Within r²SCAN+rVV10, C14H11ErN2O11 (space group P-1) is found to have a mean atoms-in-molecules (AIM) basin volume for N of 12.3 Å³, a mean atoms-in-molecules (AIM) basin volume for H of 3.2 Å³, a mean atoms-in-molecules (AIM) basin volume for Er of 12.1 Å³, a mean atoms-in-molecules (AIM) basin volume for C of 8.4 Å³ and a mean atoms-in-molecules (AIM) basin volume for O of 15.9 Å³. Within r2SCAN meta-GGA, La2Pd4AuAs3 (space group P-4m2) is found to have a mean atoms-in-molecules (AIM) basin volume for La of 21.8 Å³, a mean atoms-in-molecules (AIM) basin volume for Pd of 18.9 Å³, a mean atoms-in-molecules (AIM) basin volume for Au of 21.3 Å³ and a mean atoms-in-molecules (AIM) basin volume for As of 19.8 Å³. rhombohedral ScMgZn$_{17}$ (space group #160) was studied in r2SCAN meta-GGA, where its mean atoms-in-molecules (AIM) basin volume for Sc equals 12.9 Å³, its mean atoms-in-molecules (AIM) basin volume for Mg equals 7.2 Å³ and its mean atoms-in-molecules (AIM) basin volume for Zn equals 15.7 Å³. tetragonal MgNiF$_4$ (space group #109) was studied in r²SCAN+U, where its mean atoms-in-molecules (AIM) basin volume for Mg equals 4.5 Å³, its mean atoms-in-molecules (AIM) basin volume for Ni equals 8.8 Å³ and its mean atoms-in-molecules (AIM) basin volume for F equals 13.2 Å³. Within r2SCAN meta-GGA, Y2HfO5 (space group Cmcm) is found to have a mean atoms-in-molecules (AIM) basin volume for Y of 13.2 Å³, a mean atoms-in-molecules (AIM) basin volume for Hf of 10.6 Å³ and a mean atoms-in-molecules (AIM) basin volume for O of 17.3 Å³. K5Pb2S5 (space group C2/m) was studied in r²SCAN+rVV10, where its mean atoms-in-molecules (AIM) basin volume for K equals 22.4 Å³, its mean atoms-in-molecules (AIM) basin volume for Pb equals 29.4 Å³ and its mean atoms-in-molecules (AIM) basin volume for S equals 39.1 Å³. monoclinic Y$_6$Si$_2$BiTe$_3$ (space group #12) was studied in r²SCAN+rVV10, where its mean atoms-in-molecules (AIM) basin volume for Y equals 16.8 Å³, its mean atoms-in-molecules (AIM) basin volume for Si equals 36.3 Å³, its mean atoms-in-molecules (AIM) basin volume for Bi equals 41.5 Å³ and its mean atoms-in-molecules (AIM) basin volume for Te equals 41.4 Å³. Within r2SCAN meta-GGA, orthorhombic PdZn$_2$In (space group #63) is found to have a mean atoms-in-molecules (AIM) basin volume for Pd of 18.8 Å³, a mean atoms-in-molecules (AIM) basin volume for Zn of 15.0 Å³ and a mean atoms-in-molecules (AIM) basin volume for In of 19.2 Å³. Within r²SCAN+U, orthorhombic Eu$_3$Mn$_2$CmO$_8$ (space group #38) is found to have a mean atoms-in-molecules (AIM) basin volume for Eu of 16.3 Å³, a mean atoms-in-molecules (AIM) basin volume for Mn of 7.3 Å³, a ⟨V$_{Bader}$⟩(Cm) of 17.2 Å³ and a mean atoms-in-molecules (AIM) basin volume for O of 12.6 Å³. Sr2GeO4 (space group Ama2) was studied in r2SCAN meta-GGA, where its mean atoms-in-molecules (AIM) basin volume for Sr equals 17.5 Å³, its mean atoms-in-molecules (AIM) basin volume for Ge equals 8.0 Å³ and its mean atoms-in-molecules (AIM) basin volume for O equals 16.4 Å³. Ag4GaSn (space group Imma) was studied in r2SCAN meta-GGA, where its mean atoms-in-molecules (AIM) basin volume for Ag equals 18.5 Å³, its mean atoms-in-molecules (AIM) basin volume for Ga equals 16.0 Å³ and its mean atoms-in-molecules (AIM) basin volume for Sn equals 22.3 Å³. Within r2SCAN meta-GGA, monoclinic Ca$_2$CePaP$_4$ (space group #10) is found to have a mean atoms-in-molecules (AIM) basin volume for Ca of 14.1 Å³, a mean atoms-in-molecules (AIM) basin volume for Ce of 20.4 Å³, a mean atoms-in-molecules (AIM) basin volume for Pa of 20.6 Å³ and a mean atoms-in-molecules (AIM) basin volume for P of 32.1 Å³.